Simulation summary

Task: estimate the DFT (PBEsol) result for P at the Ge position (P_Ge) in Si2GeSn (P3m1, trigonal) (1 in 9).
Answer: DOS near EF (about ±0.4 eV) 0.177 states/eV per atom

Q: What does rev-vdW-DF2 give for As at the Se position (As_Se) (site 1 of 3) in MoNbSe3Te (P3m1, trigonal) (1 in 12) (remark: doubtful: the cells may differ in a second way, such as a distortion that only some of them made, so their differences needn't come from the stated change)?
A: The DOS near EF (about ±0.4 eV) is 0.597 states/eV per atom.

Q: What does DFT (PBEsol) give for Hf at the Zr position (Hf_Zr) (site 4 of 4) in Zr2As3P (Pm, monoclinic) (6.25% Hf)?
A: The DOS near EF (about ±0.4 eV) is 0.192 states/eV per atom.

Task: estimate the r2SCAN+D3(BJ) result for Ti2ZrHfSe8 (P3m1, trigonal).
Answer: DOS near EF (about ±0.4 eV) 0.197 states/eV per atom

Q: What does DFT (r2SCAN) give for SiC (Pm, monoclinic)?
A: The DOS near EF (about ±0.4 eV) is 0.093 states/eV per atom.

Q: What does DFT (PBEsol) give for TiNbSi4 (F222)?
A: The DOS near EF (about ±0.4 eV) is 0.288 states/eV per atom.

Q: What does DFT (PBE) give for a neutral vacant Pb site (Va_Pb) in PbAg (Pm-3m, cubic) (32-atom cell)?
A: The DOS near EF (about ±0.4 eV) is 0.369 states/eV per atom.

Q: What does DFT (PBE) give for RuHfSr2O6 (I4/m, tetragonal)?
A: The DOS near EF (about ±0.4 eV) is 0.284 states/eV per atom, the DOS spin polarization near EF is -69.80 % and the maximum local spin moment is 1.333 Bohr magnetons.

Q: What does PBE+D3(BJ) give for Pb2Si4C5Ge (Cm, monoclinic)?
A: The DOS near EF (about ±0.4 eV) is 0.078 states/eV per atom.

Task: estimate the PBE+D3(BJ) result for neutral Sn on the S site (Sn_S) (next to 2 Nb and 1 Sn) in SnNbS4 (P2/m, monoclinic) (24-atom cell).
Answer: DOS near EF (about ±0.4 eV) 0.268 states/eV per atom

Task: estimate the DFT (PBE) result for Al10MoW (P312, trigonal) (remark: doubtful: the average over energy may be far from the value at the Fermi level itself, and can even change the other way).
Answer: DOS near EF (about ±0.4 eV) 0.197 states/eV per atom

Q: What does DFT (r2SCAN) give for a neutral Ge-on-C antisite (site 3 of 4) in Sn2Si3C4Ge (Cm) (30-atom cell)?
A: The DOS near EF (about ±0.4 eV) is 0.092 states/eV per atom.

Task: estimate the DFT (PBEsol) result for In3P2As (P-3m1, trigonal) (remark: doubtful).
Answer: DOS near EF (about ±0.4 eV) 0.442 states/eV per atom

Task: estimate the DFT (PBE) result for B27 TiSi.
Answer: DOS near EF (about ±0.4 eV) 0.421 states/eV per atom

Task: estimate the rev-vdW-DF2 result for a neutral Pd-on-Ag antisite in Pd2AgSn2 (P3m1) (30-atom cell).
Answer: DOS near EF (about ±0.4 eV) 0.342 states/eV per atom

Q: What does DFT (PBE) give for Li at the Pd position (Li_Pd) (next to 5 Pd and 5 Ti) in Pd5Ti3 (P4/mmm, tetragonal) (1 in 20)?
A: The DOS near EF (about ±0.4 eV) is 0.812 states/eV per atom.

Task: estimate the vdW-DF-cx result for Ga substituting for Fe in B2 CoFe (Pm-3m) (1 in 16).
Answer: DOS near EF (about ±0.4 eV) 0.723 states/eV per atom, DOS spin polarization near EF -52.40 %, net spin magnetisation per cell 67.59 Bohr magnetons and maximum local spin moment 2.716 Bohr magnetons

Q: What does DFT (LDA) give for A15 SnNb3 (remark: doubtful)?
A: The DOS near EF (about ±0.4 eV) is 1.066 states/eV per atom.

Q: What does SCAN give for Sn at the Hg position (Sn_Hg) in Hg2Cs (Fd-3m, cubic) (25% Sn) (remark: doubtful)?
A: The DOS near EF (about ±0.4 eV) is 0.458 states/eV per atom.

Task: estimate the DFT (r2SCAN) result for a neutral Si vacancy (next to 1 Mo, 5 Si and 4 W) in W3Mo2Si10 (C2/m) (30-atom cell).
Answer: DOS near EF (about ±0.4 eV) 0.323 states/eV per atom

Q: What does DFT (LDA) give for a neutral Ni-on-Mo antisite (next to 8 Al and 2 Cu) in Mo2CuNiAl8 (P4/mmm) (24-atom cell)?
A: The DOS near EF (about ±0.4 eV) is 0.347 states/eV per atom.

Q: What does revPBE+D3(BJ) give for a neutral vacant Sr site (Va_Sr) in Cu5Sr (P6/mmm, hexagonal) (under +3% of biaxial strain in the (0001) plane, 36-atom cell)?
A: The DOS near EF (about ±0.4 eV) is 0.375 states/eV per atom.

Q: What does DFT (r2SCAN) give for Sb at the Sn position (Sb_Sn) in SnCdZn3Ag3 (Pmm2, orthorhombic) (1 in 4)?
A: The DOS near EF (about ±0.4 eV) is 0.287 states/eV per atom.

Task: estimate the DFT (r2SCAN) result for Pb at the Na position (Pb_Na) in Pt4LiNa (F-43m, cubic) (1 in 4).
Answer: DOS near EF (about ±0.4 eV) 0.347 states/eV per atom